Computed values

Compound & Functional & Remark & Sample-to-sample spread (1σ) in the +1/-1 transition level, with each charge at its most stable site and only the hydride form at charge -1 [eV] \\
\hline
hydrogen interstitial defect in a-Ga-Zn-O, Ga/Zn = 1/5 & hybrid DFT (HSE06) & a learned potential made the glass; not checked against measurements; the RPA puts such levels lower in energy & 0.14 \\